Calculated properties

r2SCAN gives a neutral Cu-site vacancy (V$_{\mathrm{Cu}}$) in SrCu$_3$O$_4$ (No. 223) (32-atom supercell) a near-Fermi-level density of states (DOS, window half-width ≈ 0.4 eV) of 0.367 states/eV per atom.
r2SCAN gives a neutral Pd-site vacancy (V$_{\mathrm{Pd}}$) (site 4 of 4) in Pd$_9$Au$_2$Ag (No. 123) (24-atom supercell) a near-Fermi-level density of states (DOS, window half-width ≈ 0.4 eV) of 1.147 states/eV per atom.
r2SCAN predicts that a neutral Pd-on-Pt antisite (Pd$_{\mathrm{Pt}}$) in MgPtPdAg (No. 47) (32-atom supercell) has a near-Fermi-level density of states (DOS, window half-width ≈ 0.4 eV) of 0.354 states/eV per atom.
r²SCAN+D3(BJ) predicts that a Zn-for-Ag substitution (Zn$_{\mathrm{Ag}}$) (5-fold site) in BaAg$_3$Sn (No. 107) (1 out of 15) (remark: doubtful: the average over energy may be far from the value at the Fermi level itself, and can even change the other way) has a near-Fermi-level density of states (DOS, window half-width ≈ 0.4 eV) of 0.391 states/eV per atom.
r²SCAN+SOC gives In substituting for Ga in LaPd2Ga (R-3m) (1 in 8) a near-Fermi-level density of states (DOS, window half-width ≈ 0.4 eV) of 0.527 states/eV per atom.
OFR2 gives a Pb-for-Ga substitution (Pb$_{\mathrm{Ga}}$) in Heusler ScPd$_2$Ga (dopant: Pb, 6.25%) a near-Fermi-level density of states (DOS, window half-width ≈ 0.4 eV) of 0.504 states/eV per atom.
r2SCAN gives Ti$_{15}$In$_6$BiAs$_2$ (No. 69) a near-Fermi-level density of states (DOS, window half-width ≈ 0.4 eV) of 0.795 states/eV per atom and an alloy formation enthalpy from the I4/mmm parent compounds Ti$_5$In$_2$Bi and Ti$_5$In$_2$As of 8.954 meV/atom.
rMS-RPBEl gives MgTaRh$_2$ (No. 123) a near-Fermi-level density of states (DOS, window half-width ≈ 0.4 eV) of 0.699 states/eV per atom.